Simulation summary

- TiN(100) (clean surface), surface Ti atom (bonded to 5 N, and to Se of the adsorbate; 0.1 Å below the adsorbate-free surface's top heavy atom) beside intact adsorbed H2Se, at a coverage of 0.86/nm²: r2SCAN+rVV10 minimum bond distance r_min(Ti–N) 2.06 Å, largest bonded Ti–N distance 2.13 Å, d(Ti–Se_ads) 2.81 Å